Computed values

formula	symmetry	case	functional	remark	result
gaseous Zn(NEt2)2	-	name: bis(diethylamido)zinc	B2GP-PLYP-D3(BJ)//ωB97X-D3(BJ)	not checked against measurements; the ion is at best metastable	adiabatic EA -0.27 eV; anion vertical electron detachment energy (VEDE) 0.95 eV
GaN (gallium mononitride)	P63mc	PKA on the Ga sublattice, WZ, PKA coordinated by 4 N, 192 atoms, 0 K, recoil ≈3° off a bond axis and away from that neighbor, 67° to a PKA→bonded neighbor vector, 72° to c, impact parameter b = 1.3 Å for Ga 4.3 Å downrange, single run, E_PKA = 24.8 eV	r²SCAN	not checked against measurements	stored energy of the relaxed damage 11.76 eV